Simulation summary

| Formula | Symmetry | Functional | E_f [eV per atom] |
|---|---|---|---|
| TiNiSb | F-43m | r²SCAN | -0.56 |
| Ir2Ni3OsPt2 | P4/nmm | r²SCAN | -0.05 |